Computed values

OFR2 run on V2MoB4(100) surface (Immm), 7.5-Å-thick slab finished: DOS near E_F (about ±0.2 eV) = 0.489 states/eV per atom
r²SCAN+rVV10 run on NbRhNi (Amm2) finished: DOS near E_F (about ±0.2 eV) = 0.572 states/eV per atom